First-principles data

## La2O3 (amorphous), reaction La-O + NH3 → La-NH2 + H-O of one molecule with one La-O bond, at one 2.55 Å bond picked for a low transition state, with the attacked La bonded to 6 O, and the leaving O to 4 La at angles of 89°, 94° and 122° to the bond, before the molecule comes
r2SCAN+rVV10 results
remark: a learned potential made the glass
net Bader charge of the lanthanum atom under attack: 2.07 e
Bader charge on the leaving O atom: -1.41 e

## LaAlO3 (amorphous), reaction La-O + CH3OH → La-OCH3 + H-O of one molecule with one La-O bond, at one 2.79 Å bond picked for a low transition state, with the attacked La bonded to 6 O, and the leaving O to 4 La at angles of 87°, 127° and 130° to the bond, before the molecule comes
r2SCAN+rVV10 results
remark: a learned potential made the glass
net Bader charge of the lanthanum atom under attack: 2.12 e
Bader charge on the leaving O atom: -1.36 e

## amorphous La2Si2O7, reaction La-O + HBr → La-Br + H-O of one molecule with one La-O bond, at one 2.46 Å bond picked as typical, with the attacked La bonded to 6 O, and the leaving O to 1 Si and 2 La at angles of 120° and 132° to the bond, before the molecule comes
r2SCAN+rVV10 results
remark: a learned potential made the glass
net Bader charge of the lanthanum atom under attack: 2.26 e
Bader charge on the leaving O atom: -1.54 e